DFT results

## GaAl2Fe3 (space group P-3m1, no. 164)
PET-OMat-S (machine-learned potential) results
lowest zone-centre optic mode frequency (negative when imaginary): 118.6 cm-1

## CuCo3 (space group Pmmn, no. 59)
SevenNet-l3i5 (machine-learned potential) results
lowest zone-centre optic mode frequency (negative when imaginary): 106.5 cm-1

## AgSr5 (space group P4/mmm, no. 123)
PET-MAD-S 1.6 (machine-learned potential) results
lowest zone-centre optic mode frequency (negative when imaginary): 34.24 cm-1

## V5TaC4 (space group P4/m, no. 83)
PBEsol results
lowest zone-centre optic mode frequency (negative when imaginary): 158.2 cm-1